DFT results

DFT-r2SCAN run on Li2DyTmSe4 in #10 (remark: 4f levels left out) finished: energy above the ground-state hull = 1 meV atom⁻¹, ρ_calc = 6.03 g cm⁻³